DFT results

cubic calcium metagermanate perovskite | HSE06 hybrid DFT | Hill shear modulus 134.8 GPa | Young's modulus (Voigt–Reuss–Hill average) 332.1 GPa | elastic stiffness c11 360.8 GPa | elastic stiffness c12 128.9 GPa | elastic stiffness c44 149.1 GPa | νH 0.232 [experimental value: CaGeO3 (perovskite, Pnma): shear modulus 109 GPa (isotropic aggregate value)]
lead diselenide [I4/mcm], Cl substituting for Se (ClSe), 1 in 16 | r²SCAN+SOC | ΔE_sub -0.38 eV
PdNiP [P4/nmm] | r2SCAN meta-GGA | V/N 12.8 Å3/atom
Sc3Fe4Ge2Si2 [Immm], neutral vacant Sc site (VSc) (6-fold site), 33-atom cell | r2SCAN meta-GGA (remark: not the ground state) | electronic DOS in a window of about ±0.4 eV centered on the Fermi energy 0.575 states/eV per atom | spin polarization near the Fermi level -30.77 % | total spin magnetic moment of the cell 26.99 μB | largest local spin magnetic moment μ_spin 2.477 μB
La2OS2 [Ibam], neutral vacant O site (VO), 30-atom cell, from the pure elements | MACE-MPA-0 (machine-learned potential) | defect formation enthalpy ΔHf 5.47 eV
TiCoPtGa [I-4m2], (100) facet, 5.8 Å film | r2SCAN meta-GGA | mean nearest-neighbor separation 2.454 Å | slab thickness between the outermost nuclei 4.408 Å | shortest interatomic contact 2.353 Å
In5Al2N3As4 [R3m] | HSE06 hybrid DFT | E_f -0.06 eV atom⁻¹
Ti2ZnN [P63/mmc], Au substituting for Ti (AuTi), 6.25% Au | DFT (PBEsol) | electronic DOS in a window of about ±0.4 eV centered on the Fermi energy 0.540 states/eV per atom
In3GaP3Sb [Amm2], (010) facet, 12.5 Å film | r2SCAN meta-GGA | valence band maximum below the vacuum level 4.66 eV
Pb3SnS2Se2 [P4/mmm], (110) facet, 14.9 Å film | r2SCAN meta-GGA | surface formation energy 0.23 J/m^2
GeSi2C2Sn [Pmm2] | DFT (PBEsol) | electronic DOS in a window of about ±0.4 eV centered on the Fermi energy 0.168 states/eV per atom
Au4CuGa [Cmmm], (010) surface, 21.7 Å film | r²SCAN+D3(BJ)-ATM | surface formation energy 1.04 J/m^2
SrTaIr2Al [I-4m2] | rMS-RPBEl | electronic DOS in a window of about ±0.4 eV centered on the Fermi energy 0.704 states/eV per atom
WMo2C3 [P-62m], neutral Mo-on-W antisite defect (MoW), 36-atom cell, from the pure elements | r2SCAN meta-GGA | defect formation enthalpy ΔHf 0.04 eV
HfNi4Ga3 [P4/mmm] | DFT (PBEsol) | computed energy gap 0.00 eV
V3Cr5 [Cmmm] | DFT (PBEsol) | electronic DOS in a window of about ±0.4 eV centered on the Fermi energy 0.748 states/eV per atom